Computed values

According to r2SCAN, an extra Cl atom in amorphous Ta2N (in one cell, at the most stable site, with nearby atoms Ta 2.51, Ta 2.56, Ta 2.67, Ta 2.68, Ta 2.78, N 2.79 Å away, without zero-point energy) (remark: not checked against measurements; the glass itself settled at a site, which makes this unsure; a most stable site has a host atom moved to another place, and a lower one may have been missed; a learned potential made the glass) has a solution energy per atom at the energetically most favourable site, relative to Cl2(g) of -1.38 eV.
At the HISS level, a Si dangling bond (backed by two Si and one O) with added F near the interface of La-doped HfO2/SiO2 on Si(001) (0.4 Å into the Si from interface 4, the lower (001) face of Si against SiO2) (remark: one site in one model; the site was built around H, so may be tight; a lower structure may be missing; not checked against measurements) shows a binding energy of F relative to a free F atom (positive if bound), charge state 0 before and after binding of 6.32 eV, a binding energy relative to an isolated F atom with the Fermi level at the Si valence band maximum (positive = bound) of 5.94 eV, a BE relative to gas-phase atomic F (EF = (EC + EV)/2 of Si, positive = favorable binding) of 6.32 eV and a binding energy relative to an isolated F atom with the Fermi level at the Si conduction band minimum (positive = bound) of 6.32 eV.